Simulation summary

| Crystal | Symmetry | System | Method | Remark | Result |
|---|---|---|---|---|---|
| trigonal MgAl2SnO6 | No. 164 | - | TM | - | E_onset (α = 10 μm⁻¹) 4.852 eV; R(589 nm) 9.658 %; refractive index at 589 nm 1.893; k at 589 nm 0.109; refractive index at 193 nm 2.067; k at 193 nm 0.326 |
| tetragonal U2OsC2 | No. 139 | biaxially strained by +3.6% in the (001) plane | PET-OMat-S (machine-learned potential) | - | strain-induced change in total energy 39.87 meV/atom; average of the two in-plane principal stresses (tension taken as positive) 11.38 GPa |
| TiNiAl2 | P4/mmm | - | DFT-PBEsol | - | D(E) averaged from about 0.2 eV below to about 0.2 eV above E_F 0.503 states/eV per atom; average v_F 3.967 10⁵ m/s |
| Cu4AuSn | C2 | - | DFT (r2SCAN) | - | D(E) averaged from about 0.2 eV below to about 0.2 eV above E_F 0.255 states/eV per atom |
| hexagonal Fe3TlGe2 | No. 191 | - | PET-OMat-S (machine-learned potential) | not the ground state | incompressibility 110 GPa |
| tetragonal LaMn2GeSi | No. 107 | ferromagnetic order | DFT-PBEsol | - | unit-cell edge length a 3.982 angstrom; cell parameter along the c axis 10.68 angstrom; density 6.850 g cm⁻³; avg. NN distance r_NN 2.516 angstrom |
| tetragonal Mg5Zr3 | No. 139 | biaxially strained by -4.5% in the (001) plane | DFT-PBEsol | - | volume per atom 20.6 Å³/atom |
| orthorhombic PtLi | No. 59 | - | DFT (r2SCAN) | - | formation energy -0.46 eV per atom |